Simulation summary

| Crystal | Symmetry | expt. | Functional | Result |
|---|---|---|---|---|
| Cd$_3$Cl$_{12}$U$_2$ | P$\bar{3}$, #147 | - | r2SCAN+rVV10 | density 5.25 g/cm³; energy above competing phases 102 meV/atom; cohesive energy 3.63 eV/atom |
| Li3NbO4 | P-43m | - | HSE06 | calculated band gap 7.14 eV |
| Ti3Ge | Pm-3m | - | r²SCAN | calculated band gap 0.00 eV |
| EuNbO4 | P2/c | - | r²SCAN | formation energy -3.04 eV per atom |
| CoO$_6$SrTe$_2$ | P2$_1$, #4 | - | r2SCAN+U | formation energy -1.66 eV per atom |
| ordered LiBr$_{0.75}$Cl$_{0.25}$ | I$\bar{4}$2m, #121 | - | an optimally tuned hybrid with spin-orbit coupling | calculated band gap 8.40 eV |
| BCo | Pnma, #62 | density = 7.32 g/cm³ (theoretical density) | PBE | density 7.48 g/cm³; cohesive energy 6.03 eV/atom; states at Fermi level 0.14 per eV per atom |
| LiS$_2$Sn | R$\bar{3}$m, #166 | - | r²SCAN | volume 19.4 Å³ per atom |
| I$_2$MgO$_7$ | C2, #5 | - | r²SCAN | density 4.66 g/cm³; cohesive energy 3.18 eV/atom |
| YSn | Pnma | - | r²SCAN | formation energy -0.84 eV per atom |
| CoLaO$_6$RaTi | R$\bar{3}$, #148 | - | r2SCAN+U | calculated band gap 2.56 eV |
| Lu$_4$O$_{12}$Sn$_3$ | P$\bar{1}$, #2 | - | an optimally tuned hybrid (PBE-based) | tuned share of exact exchange at short range 25.1 %; spread of the Wannier function that it's tuned on 0.97 Å² |